Relaxed structures from a DFT study of CF2 adsorbed on bare monoclinic ZrO2(001)

They can include metastable forms and reference structures, such as a clean host or a free molecule. Learned potentials proposed many of the starting structures, and made any amorphous part.

A slab (CF2O64Zr32), relaxed in r2SCAN+rVV10 with the first 24 atoms held:
99
Lattice="10.2553 0 0 0 10.4642 0 0 0 27" pbc="T T F"
O 4.068 3.734 5
O 9.196 3.734 5
O 4.068 8.966 5
O 9.196 8.966 5
O 1.314 1.067 5.239
O 6.441 1.067 5.239
O 1.314 6.299 5.239
O 6.441 6.299 5.239
Zr 2.827 5.001 5.897
Zr 7.954 5.001 5.897
Zr 2.827 10.233 5.897
Zr 7.954 10.233 5.897
Zr 0.121 2.426 6.085
Zr 5.249 2.426 6.085
Zr 0.121 7.658 6.085
Zr 5.249 7.658 6.085
O 1.55 3.726 6.686
O 6.678 3.726 6.686
O 1.55 8.959 6.686
O 6.678 8.959 6.686
O 3.697 1.302 6.989
O 8.825 1.302 6.989
O 3.697 6.534 6.989
O 8.825 6.534 6.989
O 3.936 3.998 7.628
O 9.07 3.98 7.639
O 3.955 9.221 7.627
O 9.064 9.206 7.612
O 0.983 1.535 7.864
O 6.083 1.564 7.937
O 0.94 6.796 7.991
O 6.06 6.815 7.968
Zr 2.482 2.819 8.502
Zr 7.589 2.849 8.526
Zr 2.481 8.097 8.528
Zr 7.598 8.077 8.527
Zr 9.946 0.257 8.727
Zr 4.839 0.234 8.815
Zr 4.782 5.496 8.823
Zr 9.949 5.453 8.831
O 1.163 4.077 9.429
O 6.336 4.205 9.361
O 1.179 9.402 9.357
O 6.351 9.393 9.413
O 8.451 1.334 9.697
O 3.363 1.378 9.704
O 3.282 6.614 9.744
O 8.421 6.575 9.744
O 3.601 3.942 10.248
O 8.719 3.916 10.29
O 8.735 9.149 10.292
O 3.56 9.178 10.282
O 0.673 1.204 10.383
O 5.777 1.137 10.567
O 5.675 6.357 10.643
O 0.51 6.209 10.691
Zr 7.194 5.047 11.174
Zr 1.972 10.266 11.182
Zr 7.239 10.292 11.228
Zr 2.033 4.892 11.257
Zr 4.482 2.438 11.427
Zr 9.654 2.39 11.381
Zr 4.341 7.641 11.503
Zr 9.543 7.63 11.47
O 5.991 3.713 12.024
O 0.866 8.798 11.994
O 5.824 9.078 12.129
O 3.077 1.194 12.3
O 8.229 1.337 12.338
O 0.802 3.614 12.25
O 2.935 6.369 12.365
O 8.001 6.581 12.402
O 0.547 1.042 12.841
O 3.283 3.767 12.947
O 3.205 9.05 12.985
O 8.316 9.255 13.023
O 8.311 4.038 13.129
O 5.5 1.458 13.169
O 0.177 6.714 13.34
O 5.302 6.758 13.311
Zr 1.923 2.275 13.813
Zr 6.798 2.812 13.911
Zr 1.646 8.007 13.928
Zr 6.779 8.072 13.867
Zr 4.373 10.462 13.917
Zr 9.37 0.325 14.11
Zr 4.043 5.392 14.076
Zr 9.003 5.634 14.136
O 5.563 4.156 14.755
O 0.43 9.322 14.761
O 3.122 1.143 14.908
O 7.927 1.484 14.921
O 5.684 9.335 14.891
O 2.837 6.722 14.966
F 0.356 1.815 15.15
O 1.653 4.073 15.136
O 7.833 6.829 15.074
C 0.659 4.735 15.44
F 0.778 5.326 16.645

A slab (CF2O64Zr32), relaxed in r2SCAN+rVV10 with the first 24 atoms held:
99
Lattice="10.2553 0 0 0 10.4642 0 0 0 27" pbc="T T F"
O 4.068 3.734 5
O 9.196 3.734 5
O 4.068 8.966 5
O 9.196 8.966 5
O 1.314 1.067 5.239
O 6.441 1.067 5.239
O 1.314 6.299 5.239
O 6.441 6.299 5.239
Zr 2.827 5.001 5.897
Zr 7.954 5.001 5.897
Zr 2.827 10.233 5.897
Zr 7.954 10.233 5.897
Zr 0.121 2.426 6.085
Zr 5.249 2.426 6.085
Zr 0.121 7.658 6.085
Zr 5.249 7.658 6.085
O 1.55 3.726 6.686
O 6.678 3.726 6.686
O 1.55 8.959 6.686
O 6.678 8.959 6.686
O 3.697 1.302 6.989
O 8.825 1.302 6.989
O 3.697 6.534 6.989
O 8.825 6.534 6.989
O 3.955 3.989 7.627
O 9.064 3.974 7.612
O 3.937 9.23 7.628
O 9.071 9.212 7.639
O 0.983 6.767 7.864
O 6.083 6.797 7.937
O 0.94 1.564 7.991
O 6.06 1.583 7.968
Zr 7.598 2.845 8.527
Zr 2.481 2.865 8.528
Zr 2.482 8.052 8.502
Zr 7.589 8.081 8.526
Zr 9.946 5.489 8.728
Zr 9.949 0.222 8.831
Zr 4.782 0.264 8.823
Zr 4.84 5.467 8.815
O 1.179 4.17 9.357
O 6.352 4.162 9.413
O 1.163 9.31 9.429
O 6.336 9.437 9.362
O 8.421 1.344 9.744
O 3.282 1.383 9.745
O 3.363 6.611 9.704
O 8.451 6.566 9.696
O 3.601 9.174 10.247
O 3.561 3.946 10.282
O 8.735 3.917 10.292
O 8.72 9.149 10.29
O 0.674 6.436 10.382
O 5.675 1.125 10.643
O 5.778 6.37 10.567
O 0.51 0.977 10.691
Zr 1.972 5.035 11.182
Zr 7.24 5.061 11.228
Zr 7.194 10.28 11.175
Zr 2.034 10.125 11.256
Zr 9.654 7.623 11.38
Zr 4.483 7.671 11.426
Zr 4.341 2.41 11.504
Zr 9.544 2.399 11.47
O 0.866 3.567 11.994
O 5.991 8.946 12.024
O 5.824 3.846 12.129
O 3.078 6.427 12.3
O 8.229 6.57 12.338
O 0.802 8.848 12.25
O 2.935 1.138 12.365
O 8.001 1.35 12.402
O 0.548 6.275 12.841
O 3.284 9.001 12.946
O 3.205 3.819 12.985
O 8.316 4.025 13.023
O 8.31 9.272 13.129
O 5.5 6.692 13.168
O 0.177 1.485 13.34
O 5.302 1.526 13.311
Zr 1.923 7.509 13.812
Zr 1.645 2.778 13.929
Zr 6.779 2.842 13.868
Zr 4.373 5.231 13.917
Zr 6.797 8.047 13.912
Zr 4.042 0.162 14.077
Zr 9.003 0.403 14.136
Zr 9.37 5.559 14.11
O 0.429 4.093 14.762
O 5.561 9.39 14.756
O 5.684 4.105 14.891
O 3.122 6.378 14.908
O 7.927 6.718 14.921
O 2.837 1.494 14.966
O 7.833 1.598 15.074
F 0.357 7.051 15.149
O 1.657 9.309 15.133
C 0.663 9.972 15.436
F 0.786 0.107 16.636

A slab (CF2O64Zr32), relaxed in r2SCAN+rVV10 with the first 24 atoms held:
99
Lattice="10.2553 0 0 0 10.4642 0 0 0 27" pbc="T T F"
O 4.068 3.734 5
O 9.196 3.734 5
O 4.068 8.966 5
O 9.196 8.966 5
O 1.314 1.067 5.239
O 6.441 1.067 5.239
O 1.314 6.299 5.239
O 6.441 6.299 5.239
Zr 2.827 5.001 5.897
Zr 7.954 5.001 5.897
Zr 2.827 10.233 5.897
Zr 7.954 10.233 5.897
Zr 0.121 2.426 6.085
Zr 5.249 2.426 6.085
Zr 0.121 7.658 6.085
Zr 5.249 7.658 6.085
O 1.55 3.726 6.686
O 6.678 3.726 6.686
O 1.55 8.959 6.686
O 6.678 8.959 6.686
O 3.697 1.302 6.989
O 8.825 1.302 6.989
O 3.697 6.534 6.989
O 8.825 6.534 6.989
O 3.955 3.99 7.607
O 9.083 3.988 7.607
O 3.95 9.222 7.616
O 9.078 9.22 7.6
O 0.936 1.565 7.969
O 6.064 1.571 7.97
O 0.943 6.801 7.953
O 6.062 6.809 7.957
Zr 2.491 2.834 8.494
Zr 7.623 2.834 8.505
Zr 2.501 8.053 8.508
Zr 7.614 8.075 8.503
Zr 4.813 0.231 8.822
Zr 9.939 0.22 8.814
Zr 4.814 5.471 8.804
Zr 9.951 5.466 8.797
O 1.232 4.181 9.34
O 6.356 4.174 9.34
O 1.194 9.349 9.387
O 6.334 9.393 9.375
O 3.26 1.327 9.731
O 8.412 6.546 9.706
O 3.295 6.555 9.716
O 8.385 1.302 9.751
O 3.602 3.892 10.229
O 8.742 3.861 10.23
O 3.61 9.131 10.242
O 8.741 9.127 10.194
O 0.505 1.028 10.638
O 0.576 6.315 10.63
O 5.705 6.323 10.623
O 5.646 1.072 10.65
Zr 7.242 5.015 11.129
Zr 2.064 4.974 11.161
Zr 2.05 10.2 11.177
Zr 7.242 10.268 11.178
Zr 9.477 2.343 11.522
Zr 4.343 2.378 11.464
Zr 4.496 7.684 11.489
Zr 9.545 7.662 11.457
O 0.785 3.633 12.001
O 5.847 3.768 12.032
O 5.978 8.988 12.096
O 0.717 9.042 12.192
O 8.164 6.439 12.297
O 3.001 6.475 12.335
O 2.897 1.209 12.351
O 7.913 1.332 12.423
O 8.408 9.104 12.822
O 3.162 3.898 12.949
O 8.286 3.937 12.909
O 3.229 9.098 12.913
O 0.2 1.398 13.288
O 5.253 1.545 13.32
O 0.268 6.733 13.305
O 5.413 6.829 13.324
Zr 6.699 2.864 13.741
Zr 1.571 2.796 13.885
Zr 1.914 7.751 13.855
Zr 4.234 5.371 13.975
Zr 9.164 5.466 14.034
Zr 6.813 8.224 14.015
Zr 3.963 0.23 14.079
Zr 9.721 10.135 14.078
O 0.354 4.117 14.724
O 5.619 4.144 14.761
O 5.399 9.44 14.782
O 7.887 6.654 14.905
O 0.968 9.194 14.884
O 2.738 1.517 14.974
O 2.965 6.486 14.989
F 8.181 9.36 15.289
O 7.962 2.148 15.361
C 8.92 1.391 15.559
F 9.501 1.599 16.746

A slab (CF2O64Zr32), relaxed in r2SCAN+rVV10 with the first 24 atoms held:
99
Lattice="10.2553 0 0 0 10.4642 0 0 0 27" pbc="T T F"
O 4.068 3.734 5
O 9.196 3.734 5
O 4.068 8.966 5
O 9.196 8.966 5
O 1.314 1.067 5.239
O 6.441 1.067 5.239
O 1.314 6.299 5.239
O 6.441 6.299 5.239
Zr 2.827 5.001 5.897
Zr 7.954 5.001 5.897
Zr 2.827 10.233 5.897
Zr 7.954 10.233 5.897
Zr 0.121 2.426 6.085
Zr 5.249 2.426 6.085
Zr 0.121 7.658 6.085
Zr 5.249 7.658 6.085
O 1.55 3.726 6.686
O 6.678 3.726 6.686
O 1.55 8.959 6.686
O 6.678 8.959 6.686
O 3.697 1.302 6.989
O 8.825 1.302 6.989
O 3.697 6.534 6.989
O 8.825 6.534 6.989
O 3.94 3.996 7.634
O 9.077 3.985 7.607
O 3.946 9.219 7.644
O 9.067 9.21 7.609
O 0.961 1.558 7.913
O 0.956 6.794 7.944
O 6.074 6.798 7.948
O 6.063 1.568 7.97
Zr 2.48 2.834 8.518
Zr 7.597 2.858 8.501
Zr 2.477 8.077 8.528
Zr 7.613 8.063 8.515
Zr 4.82 0.232 8.841
Zr 9.943 0.246 8.761
Zr 4.805 5.491 8.806
Zr 9.95 5.471 8.796
O 1.199 9.402 9.348
O 1.193 4.132 9.387
O 6.323 4.185 9.362
O 6.328 9.359 9.418
O 8.395 1.33 9.702
O 3.318 6.595 9.735
O 8.459 6.594 9.707
O 3.277 1.326 9.751
O 8.696 3.921 10.218
O 3.577 3.88 10.29
O 3.598 9.164 10.32
O 8.761 9.163 10.261
O 0.571 1.142 10.491
O 5.655 1.056 10.65
O 0.607 6.316 10.581
O 5.732 6.366 10.615
Zr 2.05 4.961 11.217
Zr 7.165 4.98 11.18
Zr 2.044 10.323 11.162
Zr 7.23 10.254 11.19
Zr 9.481 2.376 11.402
Zr 9.643 7.676 11.45
Zr 4.35 2.36 11.546
Zr 4.431 7.639 11.502
O 0.973 8.877 12.047
O 0.678 3.746 12.118
O 5.884 3.678 12.054
O 8.017 1.278 12.311
O 3.069 6.39 12.336
O 8.174 6.464 12.307
O 5.887 9.09 12.252
O 2.862 1.252 12.432
O 8.305 3.863 12.925
O 0.232 1.332 12.982
O 3.136 3.844 13.013
O 8.485 9.096 12.999
O 3.395 8.959 13.129
O 0.383 6.641 13.189
O 5.396 1.387 13.295
O 5.504 6.657 13.275
Zr 1.54 2.637 13.882
Zr 6.809 2.717 13.888
Zr 9.456 5.237 13.933
Zr 7.179 7.676 13.875
Zr 1.755 7.928 13.938
Zr 4.166 5.34 14.032
Zr 4.862 10.052 13.95
Zr 9.412 0.205 14.208
O 5.587 4.041 14.764
O 0.548 4.074 14.793
O 0.495 9.174 14.785
O 7.971 1.411 14.926
O 8.234 6.403 14.966
O 2.937 6.584 14.964
O 6.16 9.032 14.954
F 0.596 1.371 15.365
O 3.736 0.66 15.46
C 3.157 1.754 15.479
F 3.253 2.363 16.667

A slab (CF2O64Zr32), relaxed in r2SCAN+rVV10 with the first 24 atoms held:
99
Lattice="10.2553 0 0 0 10.4642 0 0 0 27" pbc="T T F"
O 4.068 3.734 5
O 9.196 3.734 5
O 4.068 8.966 5
O 9.196 8.966 5
O 1.314 1.067 5.239
O 6.441 1.067 5.239
O 1.314 6.299 5.239
O 6.441 6.299 5.239
Zr 2.827 5.001 5.897
Zr 7.954 5.001 5.897
Zr 2.827 10.233 5.897
Zr 7.954 10.233 5.897
Zr 0.121 2.426 6.085
Zr 5.249 2.426 6.085
Zr 0.121 7.658 6.085
Zr 5.249 7.658 6.085
O 1.55 3.726 6.686
O 6.678 3.726 6.686
O 1.55 8.959 6.686
O 6.678 8.959 6.686
O 3.697 1.302 6.989
O 8.825 1.302 6.989
O 3.697 6.534 6.989
O 8.825 6.534 6.989
O 3.953 3.988 7.605
O 9.084 3.992 7.603
O 3.948 9.226 7.618
O 9.087 9.218 7.599
O 0.94 1.568 7.95
O 6.058 1.576 7.972
O 0.935 6.806 7.968
O 6.059 6.806 7.979
Zr 2.495 2.827 8.498
Zr 7.633 2.822 8.498
Zr 2.489 8.067 8.512
Zr 7.626 8.063 8.491
Zr 4.805 0.24 8.816
Zr 9.95 0.228 8.8
Zr 4.816 5.452 8.818
Zr 9.936 5.467 8.816
O 6.35 9.407 9.337
O 6.345 4.143 9.359
O 1.22 4.163 9.354
O 1.221 9.389 9.369
O 3.269 1.313 9.717
O 8.418 1.312 9.704
O 3.265 6.543 9.747
O 8.391 6.557 9.727
O 3.632 3.887 10.21
O 8.756 3.895 10.212
O 3.604 9.107 10.25
O 8.729 9.113 10.213
O 0.581 1.089 10.601
O 0.525 6.306 10.65
O 5.663 1.055 10.678
O 5.625 6.237 10.68
Zr 2.103 5.005 11.145
Zr 7.193 10.19 11.131
Zr 7.197 4.948 11.173
Zr 2.096 10.25 11.171
Zr 9.632 2.449 11.454
Zr 4.433 2.457 11.508
Zr 4.375 7.602 11.507
Zr 9.481 7.615 11.483
O 0.858 3.711 12.045
O 5.911 8.881 12.003
O 5.993 3.651 12.123
O 0.664 9.065 12.087
O 8.105 1.247 12.298
O 3.013 1.252 12.341
O 8.015 6.435 12.353
O 2.802 6.545 12.405
O 8.409 3.863 12.893
O 3.216 3.994 12.867
O 8.276 9.122 12.925
O 3.135 9.181 12.932
O 0.279 1.562 13.283
O 0.116 6.785 13.312
O 5.352 1.583 13.426
O 5.219 6.754 13.368
Zr 7.127 2.429 13.743
Zr 9.424 0.058 13.946
Zr 1.584 8.074 13.852
Zr 6.679 8.056 13.907
Zr 1.686 2.931 13.996
Zr 4.016 0.235 14.068
Zr 9.096 5.466 14.079
Zr 3.761 5.573 14.175
O 0.277 4.18 14.723
O 5.491 9.4 14.747
O 8.111 1.176 14.92
O 2.705 1.371 14.95
O 0.486 9.365 14.862
O 7.858 6.771 14.968
O 2.696 6.934 15.045
O 6.647 4.007 15.172
F 2.938 4.091 15.382
C 5.715 4.785 15.44
F 5.822 5.292 16.669

A slab (CF2O64Zr32), relaxed in r2SCAN+rVV10 with the first 24 atoms held:
99
Lattice="10.2553 0 0 0 10.4642 0 0 0 27" pbc="T T F"
O 4.068 3.734 5
O 9.196 3.734 5
O 4.068 8.966 5
O 9.196 8.966 5
O 1.314 1.067 5.239
O 6.441 1.067 5.239
O 1.314 6.299 5.239
O 6.441 6.299 5.239
Zr 2.827 5.001 5.897
Zr 7.954 5.001 5.897
Zr 2.827 10.233 5.897
Zr 7.954 10.233 5.897
Zr 0.121 2.426 6.085
Zr 5.249 2.426 6.085
Zr 0.121 7.658 6.085
Zr 5.249 7.658 6.085
O 1.55 3.726 6.686
O 6.678 3.726 6.686
O 1.55 8.959 6.686
O 6.678 8.959 6.686
O 3.697 1.302 6.989
O 8.825 1.302 6.989
O 3.697 6.534 6.989
O 8.825 6.534 6.989
O 3.954 3.995 7.592
O 9.085 3.985 7.616
O 3.954 9.216 7.609
O 9.079 9.224 7.611
O 0.939 1.571 7.955
O 6.063 1.579 7.957
O 0.932 6.801 7.986
O 6.054 6.822 7.973
Zr 2.501 2.828 8.489
Zr 7.624 2.829 8.506
Zr 2.489 8.074 8.508
Zr 7.619 8.069 8.505
Zr 4.827 0.224 8.804
Zr 9.932 0.246 8.802
Zr 9.944 5.449 8.83
Zr 4.8 5.472 8.807
O 6.382 4.214 9.312
O 1.214 9.412 9.347
O 1.2 4.12 9.392
O 6.364 9.4 9.357
O 3.289 1.322 9.716
O 8.394 1.307 9.713
O 3.255 6.559 9.743
O 8.399 6.553 9.743
O 3.629 3.898 10.166
O 3.591 9.122 10.235
O 8.74 9.121 10.248
O 8.768 3.895 10.253
O 0.554 1.092 10.628
O 5.69 1.059 10.6
O 0.504 6.249 10.692
O 5.636 6.284 10.66
Zr 7.215 5.004 11.137
Zr 2.092 4.954 11.18
Zr 2.062 10.216 11.157
Zr 7.23 10.274 11.166
Zr 4.431 2.419 11.419
Zr 9.625 2.456 11.529
Zr 4.352 7.609 11.504
Zr 9.514 7.631 11.479
O 6.039 3.598 11.917
O 0.785 8.886 12.013
O 5.83 9.028 12.043
O 0.859 3.723 12.218
O 2.95 1.255 12.337
O 8.128 1.317 12.342
O 2.873 6.432 12.389
O 7.939 6.577 12.383
O 3.352 3.868 12.793
O 3.151 9.125 12.927
O 8.327 4.03 12.981
O 8.267 9.234 12.956
O 5.371 1.522 13.249
O 0.319 1.481 13.3
O 5.236 6.817 13.329
O 0.094 6.744 13.4
Zr 6.815 2.815 13.84
Zr 1.985 2.594 13.884
Zr 1.598 8.043 13.918
Zr 6.658 8.143 13.851
Zr 4.19 0.106 13.974
Zr 9.232 0.255 14.069
Zr 3.982 5.411 14.12
Zr 8.854 5.696 14.106
O 5.695 4.259 14.617
O 0.398 9.39 14.763
O 5.583 9.445 14.85
O 7.994 1.534 14.949
O 2.92 1.212 14.966
O 2.815 6.846 14.96
O 7.748 6.946 15.055
F 2.753 4.063 15.233
C 0.287 3.351 15.459
O 9.803 4.345 15.487
F 0.207 2.633 16.588

A slab (CF2O64Zr32), relaxed in r2SCAN+rVV10 with the first 24 atoms held:
99
Lattice="10.2553 0 0 0 10.4642 0 0 0 27" pbc="T T F"
O 4.068 3.734 5
O 9.196 3.734 5
O 4.068 8.966 5
O 9.196 8.966 5
O 1.314 1.067 5.239
O 6.441 1.067 5.239
O 1.314 6.299 5.239
O 6.441 6.299 5.239
Zr 2.827 5.001 5.897
Zr 7.954 5.001 5.897
Zr 2.827 10.233 5.897
Zr 7.954 10.233 5.897
Zr 0.121 2.426 6.085
Zr 5.249 2.426 6.085
Zr 0.121 7.658 6.085
Zr 5.249 7.658 6.085
O 1.55 3.726 6.686
O 6.678 3.726 6.686
O 1.55 8.959 6.686
O 6.678 8.959 6.686
O 3.697 1.302 6.989
O 8.825 1.302 6.989
O 3.697 6.534 6.989
O 8.825 6.534 6.989
O 3.955 3.99 7.627
O 9.064 3.974 7.612
O 3.936 9.23 7.628
O 9.07 9.212 7.639
O 0.983 6.767 7.864
O 6.083 6.797 7.937
O 0.941 1.563 7.991
O 6.06 1.583 7.968
Zr 7.598 2.845 8.527
Zr 2.481 2.865 8.527
Zr 2.482 8.052 8.502
Zr 7.589 8.081 8.526
Zr 9.946 5.489 8.728
Zr 9.949 0.221 8.83
Zr 4.782 0.265 8.823
Zr 4.839 5.467 8.815
O 1.179 4.17 9.357
O 6.352 4.162 9.413
O 1.163 9.31 9.429
O 6.336 9.438 9.362
O 8.421 1.344 9.744
O 3.282 1.383 9.745
O 3.363 6.611 9.705
O 8.451 6.566 9.697
O 3.601 9.174 10.249
O 3.561 3.947 10.282
O 8.735 3.918 10.292
O 8.72 9.149 10.29
O 0.674 6.436 10.383
O 5.675 1.126 10.643
O 5.777 6.37 10.567
O 0.51 0.978 10.691
Zr 1.973 5.034 11.181
Zr 7.24 5.061 11.228
Zr 7.195 10.28 11.175
Zr 2.033 10.125 11.257
Zr 9.655 7.624 11.381
Zr 4.483 7.672 11.427
Zr 4.342 2.41 11.503
Zr 9.544 2.399 11.47
O 0.867 3.567 11.995
O 5.99 8.947 12.024
O 5.824 3.847 12.129
O 3.077 6.427 12.301
O 8.229 6.571 12.338
O 0.803 8.847 12.25
O 2.936 1.139 12.364
O 8.001 1.352 12.401
O 0.547 6.276 12.842
O 3.284 9.001 12.948
O 3.205 3.819 12.985
O 8.316 4.026 13.023
O 8.31 9.273 13.128
O 5.5 6.692 13.169
O 0.178 1.483 13.34
O 5.303 1.528 13.311
Zr 1.923 7.509 13.813
Zr 1.646 2.776 13.928
Zr 6.779 2.843 13.867
Zr 4.373 5.232 13.917
Zr 6.798 8.047 13.911
Zr 4.045 0.162 14.076
Zr 9.002 0.405 14.136
Zr 9.371 5.559 14.11
O 0.43 4.091 14.761
O 5.564 9.39 14.756
O 5.684 4.106 14.891
O 3.123 6.378 14.909
O 7.929 6.72 14.921
O 2.837 1.49 14.966
O 7.833 1.601 15.074
O 1.649 9.306 15.137
F 0.359 7.045 15.152
C 0.655 9.967 15.441
F 0.771 0.088 16.649

A slab (CF2O64Zr32), relaxed in r2SCAN+rVV10 with the first 24 atoms held:
99
Lattice="10.2553 0 0 0 10.4642 0 0 0 27" pbc="T T F"
O 4.068 3.734 5
O 9.196 3.734 5
O 4.068 8.966 5
O 9.196 8.966 5
O 1.314 1.067 5.239
O 6.441 1.067 5.239
O 1.314 6.299 5.239
O 6.441 6.299 5.239
Zr 2.827 5.001 5.897
Zr 7.954 5.001 5.897
Zr 2.827 10.233 5.897
Zr 7.954 10.233 5.897
Zr 0.121 2.426 6.085
Zr 5.249 2.426 6.085
Zr 0.121 7.658 6.085
Zr 5.249 7.658 6.085
O 1.55 3.726 6.686
O 6.678 3.726 6.686
O 1.55 8.959 6.686
O 6.678 8.959 6.686
O 3.697 1.302 6.989
O 8.825 1.302 6.989
O 3.697 6.534 6.989
O 8.825 6.534 6.989
O 3.944 3.991 7.624
O 9.067 3.992 7.629
O 3.939 9.204 7.612
O 9.076 9.224 7.626
O 6.093 1.542 7.904
O 0.945 1.573 7.951
O 0.943 6.803 7.952
O 6.08 6.787 7.953
Zr 7.6 2.839 8.507
Zr 2.473 2.851 8.518
Zr 2.471 8.079 8.525
Zr 7.62 8.064 8.517
Zr 4.816 0.237 8.761
Zr 9.948 0.245 8.812
Zr 4.813 5.481 8.811
Zr 9.937 5.481 8.812
O 6.304 4.138 9.389
O 1.196 4.159 9.387
O 6.291 9.335 9.389
O 1.221 9.42 9.376
O 3.292 1.322 9.722
O 8.428 1.356 9.714
O 3.294 6.573 9.729
O 8.452 6.597 9.722
O 3.585 3.9 10.253
O 8.691 3.905 10.274
O 3.612 9.157 10.274
O 8.711 9.157 10.27
O 5.725 1.128 10.464
O 0.584 1.125 10.61
O 0.6 6.347 10.597
O 5.709 6.328 10.632
Zr 7.137 4.928 11.222
Zr 2.087 5.038 11.174
Zr 7.131 10.245 11.159
Zr 2.11 10.299 11.201
Zr 4.414 2.357 11.435
Zr 9.499 2.381 11.472
Zr 4.441 7.677 11.498
Zr 9.59 7.666 11.475
O 5.863 3.658 12.121
O 0.673 3.832 12.116
O 0.897 8.942 12.052
O 5.866 9.064 12.231
O 8.214 1.05 12.304
O 8.173 6.371 12.33
O 3.027 6.484 12.341
O 2.899 1.37 12.388
O 5.567 1.244 12.95
O 8.264 3.749 13.022
O 3.159 3.961 12.958
O 8.44 8.948 12.988
O 3.352 9.102 13.03
O 0.261 1.47 13.252
O 0.337 6.713 13.265
O 5.478 6.658 13.264
Zr 1.665 2.79 13.762
Zr 9.457 5.184 13.927
Zr 7.152 7.605 13.906
Zr 1.711 8.074 13.928
Zr 9.233 0.147 14.034
Zr 6.609 2.652 14.044
Zr 4.101 5.462 14.06
Zr 4.86 10.181 14.054
O 0.614 4.059 14.821
O 5.459 4.117 14.792
O 0.435 9.349 14.765
O 8.044 1.437 14.912
O 6.152 9.014 14.919
O 8.209 6.306 14.976
O 2.902 6.75 14.969
O 3.108 0.096 15.349
F 5.377 1.331 15.341
C 2.367 1.076 15.414
F 1.605 1.073 16.526

A slab (CF2O64Zr32), relaxed in r2SCAN+rVV10 with the first 24 atoms held:
99
Lattice="10.2553 0 0 0 10.4642 0 0 0 27" pbc="T T F"
O 4.068 3.734 5
O 9.196 3.734 5
O 4.068 8.966 5
O 9.196 8.966 5
O 1.314 1.067 5.239
O 6.441 1.067 5.239
O 1.314 6.299 5.239
O 6.441 6.299 5.239
Zr 2.827 5.001 5.897
Zr 7.954 5.001 5.897
Zr 2.827 10.233 5.897
Zr 7.954 10.233 5.897
Zr 0.121 2.426 6.085
Zr 5.249 2.426 6.085
Zr 0.121 7.658 6.085
Zr 5.249 7.658 6.085
O 1.55 3.726 6.686
O 6.678 3.726 6.686
O 1.55 8.959 6.686
O 6.678 8.959 6.686
O 3.697 1.302 6.989
O 8.825 1.302 6.989
O 3.697 6.534 6.989
O 8.825 6.534 6.989
O 9.077 3.996 7.576
O 3.951 9.218 7.605
O 9.086 9.221 7.606
O 3.938 3.991 7.658
O 0.946 1.571 7.947
O 6.076 1.569 7.937
O 0.927 6.811 7.974
O 6.053 6.808 7.987
Zr 2.481 2.824 8.527
Zr 7.634 2.824 8.491
Zr 2.484 8.077 8.507
Zr 7.617 8.083 8.511
Zr 4.819 0.237 8.775
Zr 9.959 0.231 8.809
Zr 9.883 5.481 8.788
Zr 4.823 5.465 8.855
O 1.181 4.171 9.347
O 6.36 9.424 9.333
O 6.338 4.141 9.376
O 1.236 9.407 9.364
O 3.314 1.322 9.695
O 8.441 1.327 9.703
O 8.348 6.547 9.75
O 3.241 6.559 9.762
O 8.789 3.913 10.137
O 3.611 9.11 10.245
O 8.732 9.114 10.222
O 3.604 3.914 10.352
O 0.613 1.121 10.6
O 5.74 1.109 10.571
O 0.471 6.335 10.637
O 5.625 6.283 10.694
Zr 2.027 5.096 11.061
Zr 7.237 10.247 11.134
Zr 7.248 4.987 11.166
Zr 2.104 10.259 11.177
Zr 4.543 2.384 11.479
Zr 9.661 2.508 11.452
Zr 4.392 7.642 11.525
Zr 9.442 7.622 11.568
O 5.875 8.969 11.983
O 5.97 3.751 12.129
O 0.648 9.08 12.069
O 1.163 3.668 12.158
O 3.055 1.264 12.295
O 8.128 1.337 12.279
O 7.918 6.495 12.425
O 2.914 6.349 12.464
O 8.547 3.925 12.683
O 3.083 9.167 12.938
O 8.247 9.221 12.875
O 0.224 1.591 13.275
O 5.386 1.576 13.31
O 0.055 6.851 13.362
O 5.258 6.876 13.439
Zr 7.083 2.734 13.786
Zr 6.726 8.186 13.935
Zr 1.353 8.257 13.927
Zr 9.216 0.224 13.972
Zr 4.03 0.265 14.028
O 3.413 3.886 13.958
Zr 1.496 2.869 14.157
Zr 8.849 5.431 14.254
Zr 3.766 6.013 14.341
O 0.209 4.201 14.817
O 5.478 9.474 14.78
O 2.6 1.248 14.924
O 7.984 1.339 14.944
O 7.296 4.331 14.878
O 0.252 9.505 14.912
O 7.934 7.094 15.029
O 2.571 7.231 15.174
C 3.902 3.998 15.275
F 4.844 3.053 15.532
F 2.803 3.632 16.104
